Computed values

r2SCAN+rVV10 gives pyridine adsorbed on GaN(0001), with three Cl for every four top Ga atoms (associative (non-dissociative) adsorption at 0.95 nm⁻²) (remark: the slab has an unscreened polarization field) a Q_Bader(adsorbate), net of 0.02 e and an adsorption-induced change in vacuum level, ΔE_vac of -0.12 eV.
r2SCAN+rVV10 gives the band of the O-H stretch of OH bonded to Si (one mode per cell) at the reacting site after the step O-H* + O-Ru(EtCp)* → (O)2Ru* + EtCpH (earlier: Ru(EtCp)(dmpd) binds at O-H and loses dmpd as Hdmpd; dmpd = 2,4-dimethylpentadienyl) on amorphous SiO2 with 4.1 OH per nm² (1.5 nm² cell) (remark: one small patch, and a learned potential made the glass; the product may have lower forms) a d_avg of the bonds involved in the stretching mode of 0.961 Å and a Cartesian spring constant between the bonded atoms along the internuclear axis of 50.3 eV/Å².
HSE06 hybrid DFT predicts that the (Ba_Hf + Va_O) complex in monoclinic HfO2 (O site, CN = 3 (Hf), d_avg = 2.08 Å, M = 0 μB (q = -2), 1 μB (q = -3)) (remark: such energies were too low in their lab check) has a vertical photoionisation energy for electron release from charge state -3 of 0.92 eV.
HSE06 on r2SCAN geometries gives a Ga atom (bonded to 5 O; 3.55 Å from the defect) at interstitial H (charge -1; as H on metal; nearest metals Ga at 1.7 Å, In at 1.9 Å, Ga at 3.1 Å, Ga at 3.2 Å and In at 3.2 Å) in amorphous InGaO_x (In/Ga = 1/2) (remark: such values missed their lab check; a learned potential made the glass; usually not the lowest form at this charge; includes a lasting rearrangement of the glass) a ⁷¹Ga C_Q of -8.6 MHz.